aqueous [Hg(OH)2(H2O)], T-shaped, singlet by B3LYP-D4/C-PCM with 12 explicit outer waters → average mercury–hydroxide bond distance 2.016 angstrom, mean Hg–O(H2O) bond length 2.808 angstrom, mean count of donated hydrogen bonds to outer-sphere water 4, mean count of accepted hydrogen bonds from outer-sphere water 3.5